First-principles data

r2SCAN predicts that orthorhombic BaAg2InGe in Imm2, no. 44 has a reflectivity at 450 nm of 54 %, a reflectivity at 550 nm of 53 %, a reflectivity at 633 nm of 48 % and a reflectivity at 650 nm of 48 %. r2SCAN gives rhombohedral MgHf3Co4 in R-3m, no. 166 a reflectivity at 450 nm of 49 %, a reflectivity at 550 nm of 46 %, a reflectivity at 633 nm of 48 % and a reflectivity at 650 nm of 48 %. r2SCAN gives HfCuAl5 in P4/mmm a reflectivity at 450 nm of 54 %, a reflectivity at 550 nm of 54 %, a reflectivity at 633 nm of 58 % and a reflectivity at 650 nm of 59 %. r2SCAN predicts that tetragonal VCuGe2 in P4/nmm, no. 129 has a reflectivity at 450 nm of 49 %, a reflectivity at 550 nm of 56 %, a reflectivity at 633 nm of 56 % and a reflectivity at 650 nm of 57 %. r2SCAN gives rhombohedral Ca4Au2Ge in R-3m, no. 166 a reflectivity at 450 nm of 58 %, a reflectivity at 550 nm of 67 %, a reflectivity at 633 nm of 61 % and a reflectivity at 650 nm of 61 %. r2SCAN gives orthorhombic TaFeRuPt in Pmmm, no. 47 a reflectivity at 450 nm of 63 %, a reflectivity at 550 nm of 59 %, a reflectivity at 633 nm of 58 % and a reflectivity at 650 nm of 57 %. r2SCAN gives monoclinic YPd4Pt in C2/m, no. 12 a reflectivity at 450 nm of 53 %, a reflectivity at 550 nm of 58 %, a reflectivity at 633 nm of 59 % and a reflectivity at 650 nm of 59 %. r2SCAN gives Cs2KZnF6 in Fm-3m a reflectivity at 450 nm of 25 %, a reflectivity at 550 nm of 11 %, a reflectivity at 633 nm of 6 % and a reflectivity at 650 nm of 5 %. r2SCAN gives Sr2CuZn3Sn4 in P-4m2 a reflectivity at 450 nm of 56 %, a reflectivity at 550 nm of 53 %, a reflectivity at 633 nm of 48 % and a reflectivity at 650 nm of 48 %. r2SCAN gives Mg6PtAu in R-3m a reflectivity at 450 nm of 73 %, a reflectivity at 550 nm of 68 %, a reflectivity at 633 nm of 55 % and a reflectivity at 650 nm of 52 %. r2SCAN predicts that cubic PbSnO3 in Fd-3m, no. 227 has a reflectivity at 450 nm of 17 %, a reflectivity at 550 nm of 16 %, a reflectivity at 633 nm of 15 % and a reflectivity at 650 nm of 14 %. r2SCAN+rVV10 predicts that monoclinic Y5ZrBi6 in C2/m, no. 12 has a reflectivity at 450 nm of 43 %, a reflectivity at 550 nm of 43 %, a reflectivity at 633 nm of 44 % and a reflectivity at 650 nm of 44 %.